DFT results

Calculations on ordered Ga0.5Al0.5P (space group R3m) (+3% strain applied along the [1-100] axis) with DFT-PBE (remark: doubtful) yield an electron effective mass m* of 0.14 m_e.
Calculations on Tl2PbSnBr6 (space group P4/m) (at 4 GPa) with DFT (LDA) yield a volume of 30.6 Å^3/atom.